First-principles data

crystal; space group; system; experiment; theory; remark; result
Sb₂TeSe₂; No. 62; -; -; r2SCAN+D4; -; "density 5.66 g/cm³; energy above competing phases 22 meV/atom"
K₂SnP₂; No. 72; -; -; r2SCAN+rVV10; -; "density 2.79 g/cm³; cohesive energy 2.96 eV/atom"
La₂TiVO₆; No. 14; start: r²SCAN; -; spin-polarised G0W0 from r2SCAN; -; margin from the conduction edge up to the lowest empty d level by G0W0 from r2SCAN 0.00 eV
AgInTeSe; No. 24; temperature: 300; -; Boltzmann equation in PET-MAD, on a structure that the potential relaxed and DFT didn't; -; "share of the lattice thermal conductivity that is tunnelling between modes at 300 K by the Boltzmann equation in a learned potential 10.13 %; share of the heat-carrying phonons' scattering that is by four-phonon collisions at 300 K by the Boltzmann equation in a learned potential 29.4 %; free path beyond which half of the heat is carried at 300 K by the Boltzmann equation in a learned potential 31.3 nm; lattice thermal conductivity along a at 300 K by the Boltzmann equation in a learned potential 1.01 W/(m K); lattice thermal conductivity along b at 300 K by the Boltzmann equation in a learned potential 0.92 W/(m K); lattice thermal conductivity along c at 300 K by the Boltzmann equation in a learned potential 0.95 W/(m K)"
ordered CsRb₀.₅K₀.₅HfMoN₄; No. 29; (101) surface plane; -; r2SCAN meta-GGA; may be polar; surface energy 1.1 J/m²
Na6AlAs3; P63/m; -; -; r2SCAN meta-GGA; -; net magnetic moment 0.0 μB per atom
Sc₂TcAl; No. 225; (210) surface plane; -; r2SCAN+rVV10; -; surface energy 1.9 J/m²
YbPt₂AuB; No. 99; -; -; r2SCAN meta-GGA; -; formation energy -0.8 eV per atom
ordered Sn₀.₁₂₅Ge₀.₅Si₀.₃₇₅; No. 121; temperature: 300; -; Boltzmann equation in r2SCAN; -; "mean lattice thermal conductivity in r2SCAN at 300 K 38.1 W/(m K); lattice thermal conductivity in its worst direction at 300 K by the Boltzmann equation in r2SCAN 32.45 W/(m K); ratio of the best direction's lattice thermal conductivity to the worst's at 300 K by the Boltzmann equation in r2SCAN 1.26; mean width of the phonons, as a share of their frequency, at 300 K by the Boltzmann equation in r2SCAN 0.28 %; share of the lattice thermal conductivity that is tunnelling between modes at 300 K by the Boltzmann equation in r2SCAN 0.24 %"
Be₂SiO₄; No. 7; -; Be2SiO4 (phenakite, R-3): bulk modulus = 201 GPa (single crystal, isothermal, single-crystal XRD compression); r2SCAN, Reuss's bound at 300 K; -; Reuss bulk modulus at 300 K by r2SCAN 138.9 GPa
LaAg₂Ti₂NbO₉; No. 69; -; -; r2SCANh; -; "electronic permittivity 5.96; lowest optical vibration at Γ -148 cm⁻¹; highest vibration at Γ, with the longitudinal shift 942 cm⁻¹"
NaCdBS₃; No. 9; (001) surface plane; -; r2SCAN+rVV10; -; surface energy 0.4 J/m²
MgRhIn₂; No. 225; -; -; r2SCAN meta-GGA; -; net magnetic moment 0.0 μB per atom
ordered BaGe₂Te₁.₅Se₃.₅; No. 9; -; -; r2SCAN+rVV10; -; computed least direct gap 1.01 eV
AcBi₂; No. 14; -; -; r2SCAN+rVV10; -; bulk modulus 46 GPa
Ho6WO12; R-3; -; -; r2SCAN meta-GGA; -; formation energy -3.7 eV per atom
Cu₁₂OTe₈; No. 216; -; -; r2SCAN meta-GGA; -; formation energy 0.0 eV per atom
Pd₃S; No. 63; -; -; DFT-LDA; -; net magnetic moment 0.0 μB per atom
MgBe₄Se₅; No. 4; -; -; r2SCAN+rVV10; -; "density 4.05 g/cm³; energy above competing phases 40 meV/atom; cohesive energy 4.10 eV/atom"
Li2Sc2CO2; R-3m; -; -; r2SCAN meta-GGA; -; "density 3.40 g/cm³; energy above competing phases 20 meV/atom; cohesive energy 5.56 eV/atom"
Sc₂HfAu₆; No. 139; -; -; DFT (PBEsol); -; formation energy -0.8 eV per atom
BiCuSe₂; No. 227; -; -; r2SCAN+rVV10; -; bulk modulus 74 GPa
ordered Mg₀.₈₇₅Cd₀.₀₆₂₅Zn₀.₀₆₂₅O; No. 123; -; -; r2SCAN meta-GGA; -; lattice thermal conductivity in its best direction at 300 K by the Boltzmann equation in r2SCAN 15.94 W/(m K)
rhombohedral CuScO₂; -; -; -; r2SCAN meta-GGA; -; "shear modulus 49 GPa; Young's modulus 133 GPa"